First-principles data

[r2SCAN] CaPt2Si (Pnma): volume = 17 Å³/atom
[r2SCAN] Mg5LaP4 (P-3m1, No. 164): interband ε2 (0.5 eV) = 0.11, interband ε2 (0.75 eV) = 0.46, interband ε2 (1 eV) = 0.83, interband ε2 (1.25 eV) = 2.7, interband ε2 (1.5 eV) = 5.0, interband ε2 (2 eV) = 1.4
[r2SCAN] In2Au6Sb (P-3m1, No. 164): mean Bader charge (Au) = -0.40 e, mean Bader charge (In) = 0.88 e, mean Bader charge (Sb) = 0.68 e
[r2SCAN shifted to the HSE06 gap] AuCs2F6 (C2/m, No. 12): refractive index at 589 nm (at 19° from c) = 1.67, refractive index at 589 nm (along b) = 1.69, refractive index at 589 nm (at 19° from a) = 1.79
[r2SCAN+rVV10] TmSm2Na3Se6 (C2/m, No. 12) (remark: 4f levels left out): energy above hull = 3 meV/atom, density = 5.49 g/cm³
[r2SCAN shifted to the HSE06 gap+SOC] UThCs2S6 (Fm-3m, No. 225): refractive index at long wavelengths = 2.59, electronic permittivity = 6.72, refractive index at 589 nm = 3.36, onset of direct absorption at 1 per μm = 1.61 eV, calculated onset above band gap = 0.28 eV, onset of direct absorption at 10 per μm = 2.09 eV
[HSE06] C2H6N8O4 (P-1): calculated band gap = 3.9 eV
[r2SCAN+rVV10] CaPbMnSe3 (Cmcm): energy above hull = 93 meV/atom, cohesive energy = 4.03 eV/atom, density = 5.75 g/cm³, formation energy with spin-orbit coupling = -1.178 eV/atom